| compound | system | functional | remark | reaction energy relative to the bare film per O replaced by 2 F, consuming HF and releasing H2O (negative if favorable) [eV] | ionisation energy change ΔIE from the bare film (bulk band-edge reference, two-face average) [eV] |
|---|---|---|---|---|---|
| free-standing (100) slab of antipolar orthorhombic (Pbca) ZrO2 with 6 cation layers | indices w.r.t. 10.1×5.3×5.1 Å cell, O swapped for 2 F on both sides, 1× per side per 27 Å² | one-shot HSE06 on r2SCAN+rVV10 orbitals and geometries | not checked against measurements; the bare film is only metastable | -2.418 | 1.23 |